- CaMg2Sb2 (0001)/TiO2 (101) (P42/mnm) stack, lattice match 3: r2SCAN+rVV10 separation work 0.944 J m⁻², d_min (film–substrate) 2.00 Å, interface dipole -0.597 eV
- Au (111)/WS2 (0001) interface: r2SCAN+rVV10 with HSE06 band edges (remark: this method failed a lab check: a barrier's change between two metals on one substrate) electron Schottky barrier 0.800 eV, hole Schottky barrier 0.704 eV
- Pa-3 PtAs2(100) on Pm-3m BaSnO3(100): r2SCAN+rVV10 separation work 1.65 J m⁻², d_min (film–substrate) 1.81 Å, interface dipole 1.05 eV
- Ag3W on amorphous Al2O3: r2SCAN (remark: a learned potential made the glass; this method failed a lab check: effective work function on HfO₂) effective work function 4.15 eV